r2SCAN run on aluminium antimonide in F-43m, (111)[11-2] shear loading, all other σ_ij = 0 finished: true (Cauchy) shear stress when sheared by 21% = 3.81 GPa, true (Cauchy) shear stress when sheared by 24.5% = 4.11 GPa, true (Cauchy) shear stress when sheared by 28% = 4.27 GPa, true (Cauchy) shear stress when sheared by 31.5% = 4.36 GPa, true (Cauchy) shear stress when sheared by 35% = 4.39 GPa, true (Cauchy) shear stress when sheared by 38.5% = 4.37 GPa
PBEsol run on osmium in P63/mmc, (0001)[2-1-10] shear loading, all other σ_ij = 0 (remark: past the first instability in r2SCAN) finished: true (Cauchy) shear stress when sheared by 10.5% = 24.4 GPa, true (Cauchy) shear stress when sheared by 12.2% = 26.3 GPa, true (Cauchy) shear stress when sheared by 14% = 27.4 GPa, true (Cauchy) shear stress when sheared by 15.4% = 27.6 GPa, true (Cauchy) shear stress when sheared by 17.5% = 27.1 GPa, true (Cauchy) shear stress when sheared by 21% = 22.6 GPa
rev-vdW-DF2 run on tungsten(IV) selenide in P63/mmc, 2H, (0001)[2-1-10] shear, all other stress components relaxed finished: true (Cauchy) shear stress when sheared by 1.4% = 0.19 GPa, true (Cauchy) shear stress when sheared by 3.5% = 0.43 GPa, true (Cauchy) shear stress when sheared by 5.2% = 0.54 GPa, true (Cauchy) shear stress when sheared by 6.1% = 0.57 GPa, true (Cauchy) shear stress when sheared by 7% = 0.57 GPa, true (Cauchy) shear stress when sheared by 7.9% = 0.57 GPa
PBEsol run on nickel disilicide in Fm-3m, fluorite, sheared on the (001) plane in the [110] direction, all other stresses relaxed to zero (remark: past the first instability in r2SCAN) finished: true (Cauchy) shear stress when sheared by 31.5% = 17.4 GPa, true (Cauchy) shear stress when sheared by 33.2% = 16.9 GPa, true (Cauchy) shear stress when sheared by 35% = 14.6 GPa
r2SCAN run on elemental ruthenium in P63/mmc, (11-22)[-1-123] shear loading, all other σ_ij = 0 finished: true (Cauchy) shear stress when sheared by 1.4% = 3.08 GPa, true (Cauchy) shear stress when sheared by 3.5% = 7.72 GPa, true (Cauchy) shear stress when sheared by 7% = 15.1 GPa
r2SCAN run on gallium monophosphide in F-43m, (111)[-1-12] shear loading, all other σ_ij = 0 finished: true (Cauchy) shear stress when sheared by 35% = 13.1 GPa
RPBE run on cobalt disilicide in Fm-3m, CaF2-type lattice under a superposed triaxial tension of 2 GPa, sheared in the (001) plane in the [110] direction, other stresses relaxed, referenced to the hydrostatic state (remark: past the first instability in r2SCAN) finished: true (Cauchy) shear stress when sheared by 31.5% = 21.0 GPa, true (Cauchy) shear stress when sheared by 35% = 21.9 GPa, true (Cauchy) shear stress when sheared by 38.5% = 21.8 GPa, true (Cauchy) shear stress when sheared by 42% = 20.7 GPa
PBEsol run on trinickel aluminide in Pm-3m, Cu₃Au-type, simple shear on the (111) plane in the [11-2] direction, other stress components relaxed (remark: past the first instability in PBEsol) finished: true (Cauchy) shear stress when sheared by 14% = 4.14 GPa, true (Cauchy) shear stress when sheared by 17.5% = 4.24 GPa, true (Cauchy) shear stress when sheared by 21% = 4.18 GPa, true (Cauchy) shear stress when sheared by 24.5% = 3.86 GPa
r2SCAN run on CaO in Fm-3m, in shear on (111) along [11-2], other stresses relaxed (remark: past the first instability in r2SCAN) finished: true (Cauchy) shear stress when sheared by 42% = 22.3 GPa, true (Cauchy) shear stress when sheared by 45.5% = 22.1 GPa, true (Cauchy) shear stress when sheared by 49% = 21.8 GPa, true (Cauchy) shear stress when sheared by 52.5% = 21.3 GPa
PBEsol run on zinc monoxide in P63mc, wurtzite, (0001)[1-100] shear at a fixed hydrostatic pressure of 8 GPa, other stress components relaxed, stress and strain relative to the hydrostatic state finished: true (Cauchy) shear stress when sheared by 1.4% = 0.42 GPa, true (Cauchy) shear stress when sheared by 3.5% = 1.05 GPa, true (Cauchy) shear stress when sheared by 7% = 2.06 GPa, true (Cauchy) shear stress when sheared by 10.5% = 2.99 GPa, true (Cauchy) shear stress when sheared by 14% = 3.80 GPa, true (Cauchy) shear stress when sheared by 17.5% = 4.51 GPa
RPBE run on aluminum monophosphide in F-43m, (111)[-1-12] shear loading, all other σ_ij = 0 finished: true (Cauchy) shear stress when sheared by 1.4% = 0.55 GPa, true (Cauchy) shear stress when sheared by 3.5% = 1.42 GPa, true (Cauchy) shear stress when sheared by 7% = 2.97 GPa, true (Cauchy) shear stress when sheared by 10.5% = 4.62 GPa, true (Cauchy) shear stress when sheared by 14% = 6.34 GPa, true (Cauchy) shear stress when sheared by 17.5% = 8.08 GPa
PBEsol run on Al3Sc in Pm-3m, L12 structure, in shear on (111) along [-1-12], other stresses relaxed finished: true (Cauchy) shear stress when sheared by 1.4% = 1.12 GPa, true (Cauchy) shear stress when sheared by 3.5% = 2.78 GPa, true (Cauchy) shear stress when sheared by 7% = 5.34 GPa, true (Cauchy) shear stress when sheared by 10.5% = 7.50 GPa, true (Cauchy) shear stress when sheared by 14% = 8.54 GPa, true (Cauchy) shear stress when sheared by 17.5% = 9.46 GPa
RPBE run on elemental rhodium in Fm-3m, (001)[110] shear loading, all other σ_ij = 0 (remark: past the first instability in r2SCAN) finished: true (Cauchy) shear stress when sheared by 14% = 19.1 GPa, true (Cauchy) shear stress when sheared by 17.5% = 20.7 GPa, true (Cauchy) shear stress when sheared by 18.6% = 20.8 GPa, true (Cauchy) shear stress when sheared by 21% = 20.3 GPa, true (Cauchy) shear stress when sheared by 24.5% = 18.3 GPa
PBEsol run on Rh2Si in Pnma, Co2Si-type phase, lattice parameters b < a < c, shear deformation in the (101)[010] system with relaxation of the other stresses finished: true (Cauchy) shear stress when sheared by 1.4% = 1.75 GPa, true (Cauchy) shear stress when sheared by 3.5% = 4.33 GPa, true (Cauchy) shear stress when sheared by 7% = 8.21 GPa, true (Cauchy) shear stress when sheared by 10.5% = 11.0 GPa, true (Cauchy) shear stress when sheared by 12.2% = 11.7 GPa, true (Cauchy) shear stress when sheared by 14% = 11.9 GPa
PBEsol run on RhAl in Pm-3m, in shear on (110) along [001], other stresses relaxed finished: true (Cauchy) shear stress when sheared by 1.4% = 1.69 GPa, true (Cauchy) shear stress when sheared by 3.5% = 4.16 GPa, true (Cauchy) shear stress when sheared by 7% = 7.91 GPa, true (Cauchy) shear stress when sheared by 10.5% = 11.2 GPa, true (Cauchy) shear stress when sheared by 14% = 13.7 GPa, true (Cauchy) shear stress when sheared by 17.5% = 15.4 GPa
RPBE run on aluminium nitride in F-43m, (111)[11-2] shear loading, all other σ_ij = 0 finished: true (Cauchy) shear stress when sheared by 1.4% = 1.13 GPa, true (Cauchy) shear stress when sheared by 3.5% = 2.66 GPa, true (Cauchy) shear stress when sheared by 7% = 4.80 GPa, true (Cauchy) shear stress when sheared by 10.5% = 6.49 GPa, true (Cauchy) shear stress when sheared by 14% = 7.78 GPa, true (Cauchy) shear stress when sheared by 17.5% = 8.77 GPa
PBEsol run on ruthenia in P42/mnm, rutile-type lattice, shear plane (010), shear direction [001], with relaxation of all other stresses finished: true (Cauchy) shear stress when sheared by 21% = 23.5 GPa, true (Cauchy) shear stress when sheared by 24.5% = 26.7 GPa, true (Cauchy) shear stress when sheared by 25.5% = 27.6 GPa
r2SCAN run on columbium carbide in Fm-3m, (110)[1-10] shear loading, all other σ_ij = 0 finished: true (Cauchy) shear stress when sheared by 1.4% = 3.83 GPa, true (Cauchy) shear stress when sheared by 3.5% = 9.42 GPa, true (Cauchy) shear stress when sheared by 7% = 18.0 GPa
r2SCAN run on Ti5Si3 in P63/mcm, Mn5Si3-type structure, in shear on (01-10) along [0001], other stresses relaxed finished: true (Cauchy) shear stress when sheared by 21% = 17.5 GPa, true (Cauchy) shear stress when sheared by 22.8% = 17.9 GPa, true (Cauchy) shear stress when sheared by 24.5% = 18.0 GPa, true (Cauchy) shear stress when sheared by 25.4% = 17.8 GPa, true (Cauchy) shear stress when sheared by 26.2% = 17.1 GPa, true (Cauchy) shear stress when sheared by 28% = 15.7 GPa
RPBE run on indium metal in I4/mmm, bct, (011)[1-11] shear, other stress components relaxed (remark: in r2SCAN the structure is unstable, or nearly so, even before it's strained; so low a stress is rough, and there may be a later peak) finished: true (Cauchy) shear stress when sheared by 1.4% = 0.02 GPa, true (Cauchy) shear stress when sheared by 3.5% = 0.03 GPa, true (Cauchy) shear stress when sheared by 7% = 0.11 GPa, true (Cauchy) shear stress when sheared by 10.5% = 0.24 GPa, true (Cauchy) shear stress when sheared by 14% = 0.37 GPa, true (Cauchy) shear stress when sheared by 17.5% = 0.44 GPa
PBEsol run on germanium in Fd-3m, ordered alloy with Zn substituting for 1 of 16 Ge atoms, neutral Ge15Zn supercell, space group F-43m, (111)[11-2] shear, all other stress components relaxed finished: true (Cauchy) shear stress when sheared by 1.4% = 0.39 GPa, true (Cauchy) shear stress when sheared by 3.5% = 0.93 GPa, true (Cauchy) shear stress when sheared by 7% = 1.78 GPa, true (Cauchy) shear stress when sheared by 10.5% = 2.62 GPa, true (Cauchy) shear stress when sheared by 14% = 3.28 GPa, true (Cauchy) shear stress when sheared by 17.5% = 3.84 GPa
PBEsol run on SrF2 in Fm-3m, fluorite-type structure, in shear on (001) along [110], other stresses relaxed (remark: past the first instability in r2SCAN) finished: true (Cauchy) shear stress when sheared by 24.5% = 5.81 GPa, true (Cauchy) shear stress when sheared by 26.5% = 5.86 GPa, true (Cauchy) shear stress when sheared by 28% = 5.84 GPa, true (Cauchy) shear stress when sheared by 29.8% = 5.71 GPa, true (Cauchy) shear stress when sheared by 31.5% = 5.51 GPa
RPBE run on hafnium(IV) oxide in Pca21, polar orthorhombic phase (b < c < a), resolved shear on (001) in [100], other stresses zero finished: true (Cauchy) shear stress when sheared by 1.4% = 0.91 GPa, true (Cauchy) shear stress when sheared by 2.4% = 1.51 GPa, true (Cauchy) shear stress when sheared by 3% = 1.75 GPa, true (Cauchy) shear stress when sheared by 3.5% = 1.91 GPa, true (Cauchy) shear stress when sheared by 3.9% = 1.91 GPa
PBEsol run on BaF2 in Fm-3m, fluorite-type structure, in shear on (111) along [11-2], other stresses relaxed finished: true (Cauchy) shear stress when sheared by 1.4% = 0.36 GPa, true (Cauchy) shear stress when sheared by 3.5% = 0.90 GPa, true (Cauchy) shear stress when sheared by 7% = 1.80 GPa, true (Cauchy) shear stress when sheared by 10.5% = 2.70 GPa, true (Cauchy) shear stress when sheared by 14% = 3.60 GPa, true (Cauchy) shear stress when sheared by 17.5% = 4.50 GPa